DFT results

formula & space group & case & method & result & lab value \\
\hline
ordered TaWS$_{3.5}$Se$_{0.5}$ & P3m1 & - & DFT (LDA) & density of states within about 0.4 eV of the Fermi level 0.341 states/eV per atom & - \\
lunar caustic & R-3c & - & HSE06+BSE & binding energy of the lowest direct exciton 1.856 eV; energy of the lowest bright exciton 2.978 eV & - \\
WMgCl$_{6}$ & R-3 & - & DFT-PBEsol & volume 22.0 Å³ per atom & - \\
tungstia & Pbcm & +1.5% uniaxial strain along [100] & HISS+SOC & calculated band gap 3.14 eV & unstrained WO3 (phase not stated): band gap 2.7 eV (indirect, approximate) \\